First-principles data

3C-SiC in F-43m, Sb on C's site | DD-RSH-CAM (remark: this charge state isn't settled) | distance from the Sb atom to its nearest neighbour, Si (charge +2) 2.31 Å | displacement of the Sb atom from the lattice site (charge +2) 0.03 Å | distance from the Sb atom to its nearest neighbour, Si (charge 0) 2.32 Å | displacement of the Sb atom from the lattice site (charge 0) 0.01 Å